Computed values

With HSE06 on r2SCAN geometries, we obtain for an O atom (bonded to 1 In, 1 Ga and 2 Zn at 1.95 to 2.17 Å) in InGaZnO$_4$ with an amorphous structure (defect-free, melt-quenched sample 7) (remark: such values missed their lab check; a learned potential made the glass) an oxygen-17 quadrupolar coupling C_Q of 1.81 MHz.